Computed values

BaIrB (Cmce) by r²SCAN → formation energy -0.5 eV/atom